First-principles data

Mn2FeGe3 (manganese iron germanide) (space group Cmmm) by PBEsol+DMFT => largest lasting moment of a d shell in the paramagnet 1.972 μB, largest instantaneous moment of a d shell 2.606 μB
CsMg2Zn2As3 (cesium magnesium zinc arsenide) (space group Pmmm), lithium substituting for zinc (LiZn), site fraction 1/8 by r2SCAN => lattice constant a 4.240 Å, lattice constant b 4.381 Å, lattice constant c 10.81 Å, mean distance from the doped site to its 8 nearest neighbours 2.854 Å, change in volume per atom 0.250 %
Cu6NbO8 (copper niobium oxide) (space group Fm-3m) by PBEsol+DMFT => largest lasting moment of a d shell in the paramagnet 0.844 μB, largest instantaneous moment of a d shell 0.945 μB
ZrTiSnS6 (zirconium titanium tin sulfide), neutral zirconium antisite on the tin site (ZrSn) in a sheet, 36-atom host supercell by HSE06 => electron affinity 5.54 eV